Simulation summary

* pyrite-type MgTe2: rSCAN computed lowest direct bandgap 1.332 eV